First-principles data

W3MoS5Te3 (Pm), neutral S vacancy (site 2 of 5), 24-atom cell, from the pure elements
functional: PET-OMat-S (machine-learned potential)
remark: doubtful: it includes the strain energy of another functional's geometry
defect formation energy: 3.11 eV